DFT results

Ag2In3 [P-3m1]
functional: PBEsol
remark: without LO-TO splitting
ω_max(Γ): 139 cm⁻¹